First-principles data

LaMgInSn (Pmmm) | r²SCAN | interband ε2 (0.5 eV) 46 | interband ε2 (0.75 eV) 31 | interband ε2 (1 eV) 31 | interband ε2 (1.25 eV) 32 | interband ε2 (1.5 eV) 30 | interband ε2 (2 eV) 18
rhombohedral La3Rh2 (R-3c, #167) | r²SCAN | interband ε2 (0.5 eV) 45 | interband ε2 (0.75 eV) 30 | interband ε2 (1 eV) 30 | interband ε2 (1.25 eV) 30 | interband ε2 (1.5 eV) 25 | interband ε2 (2 eV) 16
tetragonal BaRuZnP (P4/nmm, #129) | r²SCAN | states at the Fermi level 0.45 per eV per atom
rhombohedral ordered Ba0.75Sr0.25Mg2 (R3m, #160) | r²SCAN | resistivity times mean free path along worst axis 22.2 ×10⁻¹⁶ Ω m²
orthorhombic Rh6CuIn5 (Cmmm, #65) | r²SCAN | mean interband ε2 from 800 to 2500 nm 25
rhombohedral Tl2ZnGeCl6 (R-3, #148) | r2SCAN+rVV10 | quadrupole coupling size (Cl) 23.4 MHz | highest NQR line (Cl) 11.7 MHz
orthorhombic Rh5ZnB2 (Immm, #71) | r²SCAN | calculated band gap 0.0 eV
Ta6NbAl (Cmmm) | r²SCAN | mean Bader basin volume (Ta) 18.3 Å³ | mean Bader basin volume (Nb) 16.9 Å³ | mean Bader basin volume (Al) 14.5 Å³